Calculated properties

[r²SCAN+rVV10] bare Cu(111) slab, benzotriazole adsorbed, supercell area of 0.88 nm²: μ_cell(after adsorption) − μ_cell(before adsorption), positive for the positive end outward = 0.80 e Å, ΔWF upon adsorption = -1.63 eV, ZPE correction to E_ads = 0.02 eV, adsorption entropy ΔS_ads at 250 °C and 1 bar, harmonic approximation = -178 J/(mol K)
[PBEsol ΔSCF on r²SCAN+rVV10 geometries] bare Co(0001), C atom (bonded to 3 H and C) of intact adsorbed MeCHO, coverage 1.19 per nm² (remark: not checked against measurements): core-level C 1s binding-energy shift (relative to C bonded to 3 H and C in gaseous MeCHO, after adding the adsorbate-free surface's work function) = -1.90 eV
[ωB97M-V//r²SCAN+rVV10] SiCl4/amorphous Al2O3 adsorption system with a bare substrate, coverage 0.90 per nm², reacted: split into SiCl2 (on O) and 2 × Cl (on Al), 2 Si-Cl bonds opened (remark: not checked against measurements; one small patch, and a learned potential made the glass; other products may be lower): E_ads for reactive adsorption from the gas phase (negative if exothermic) = -3.11 eV
[r²SCAN] InGaZnO4 in P2/m, W on In's site next to a vacancy of In, with its cations ordered, in its lowest form at each charge (remark: the supercell may bias an open shell's anisotropy; not checked against measurements): rate of change of the formation energy with equibiaxial tensile strain in (001), charge +1, Fermi level at the top of the valence band = 211 meV/%, formation energy strain slope, uniaxial tension ∥ [100], q = +1, EF − E_VBM = 0 = 48 meV/%
[r²SCAN + transition-state theory with r²SCAN vibrations] Ru adatom on Ru/Si-terminated Pnma Ru2Si(010), bulk-truncated surface (remark: this method missed its lab check on pure metals' adatoms; its lowest form is Ru on Si's site plus Si adatom; may include the magnetism of the slab's underside; uses lower magnetic states in which it wasn't relaxed; this ideal face wouldn't be stable in equilibrium): decimal logarithm of the defect diffusivity in cm²/s for surface migration along [100] at 300 °C = -8.2, log₁₀ δD (surface mass transport, cm³/s, 100 °C, along [100], stoichiometric) = -36.4, log₁₀ δD (surface mass transport, cm³/s, 300 °C, along [100], stoichiometric) = -27.3, log₁₀ δD (surface mass transport, cm³/s, 400 °C, along [100], stoichiometric) = -24.8
[rev-vdW-DF2] atomic H adsorbed on Ir(111) precovered with 7.8 CH per nm², 1.03 nm² cell: smallest bond length between H of the adsorbate and Ir of the surface = 1.60 Å
[RPBE//rev-vdW-DF2] the reaction CHCHCHC* → CHCHC* + CH* on Al-terminated RuAl(100): activation energy (Ea) relative to the adsorbed reactant state = 1.52 eV
[rev-vdW-DF2//r²SCAN+rVV10] methylated amorphous SiO2 with 2.8 Si-CH3/nm² and 1.4 OH/nm² (model of SiOCH), (1-ethyl-1,4-cyclohexadiene)(ethylbenzene)ruthenium adsorbed on a full inhibitor layer of (dimethylamino)trimethylsilane (bound by SiMe3(NMe2) + H* → SiC3H9* + C2H7N; 0.7 per nm²), supercell area of 1.45 nm² (remark: not checked against measurements; crowded by its periodic images; one patch of a glass that a learned potential made; the slab may have a lower form): energy change on adsorption of the intact molecule (negative if bound) = -0.76 eV